DFT results

Compound	System	Method	Remark	Result
the reaction CCHCH2CHCCHCH2CO* → CCHCH2CHCCCH2CO* + H* on Ir(111)	-	RPBE//rev-vdW-DF2	-	activation barrier from the adsorbed reactant 0.52 eV
reaction Mo(CH2CHCH2)Cp(CO)* → Mo(CH2CHCH2)(CO)* + (Cp)* on Mo(110)	-	optB88-vdW//rev-vdW-DF2	the same calculation in rev-vdW-DF2 missed its lab check; DFT didn't follow the whole path	activation barrier from the adsorbed reactant 0.98 eV
the reaction SiH* → H* + Si* on Ru(10-11)	-	optB88-vdW//rev-vdW-DF2	the same calculation in rev-vdW-DF2 missed its lab check; the saddle is mainly another motion than the bond's breaking	activation barrier from the adsorbed reactant 0.54 eV
the reaction CH3N* → CH3* + N* on Si-terminated C49-TiSi2(021) (axes a < c < b)	-	RPBE//rev-vdW-DF2	-	activation barrier from the adsorbed reactant 1.76 eV
reaction Rh(cod)(Cp)* → Rh(cyclo[CH2CH2CHCHCH2CHCHCH])(Cp)* + H* on Rh(111) precovered with 5.1 H per nm²	1.57 nm² cell, cod: 1,5-cyclooctadiene	r²SCAN+rVV10//rev-vdW-DF2	the same calculation in rev-vdW-DF2 missed its lab check on clean surfaces' barriers; the slab's lower magnetic state isn't used	activation barrier from the adsorbed reactant 0.87 eV; energy of the transition state less that on the clean surface, both relative to the gas 0.02 eV
the reaction Al(CH3CH(CH2)CH3)3I* → Al(CH3CH(CH2)CH3)3* + I* on Al/Sc-terminated Al3Sc(111)	-	optB88-vdW//rev-vdW-DF2	the same calculation in rev-vdW-DF2 missed its lab check; an adsorbate has partly split	activation barrier from the adsorbed reactant 0.19 eV
formation of Al(N(CH3)2)* and F* from Al(N(CH3)2)F* on the Al-terminated (110) facet of Al3Ta	-	r²SCAN+rVV10//rev-vdW-DF2	the same calculation in rev-vdW-DF2 missed its lab check	activation barrier from the adsorbed reactant 1.01 eV
splitting of chemisorbed SiF2CH3 into adsorbed SiFCH3 and a fluorine adatom on Si-terminated TaSi2(10-12)	-	RPBE//rev-vdW-DF2	the saddle has no imaginary mode on a rigid slab; the top lies below the separated reactants or products	activation barrier from the adsorbed reactant 0.23 eV
the reaction CF3* → CF2* + F* on Co(0001)	-	optB88-vdW//rev-vdW-DF2	the same calculation in rev-vdW-DF2 missed its lab check	activation barrier from the adsorbed reactant 0.19 eV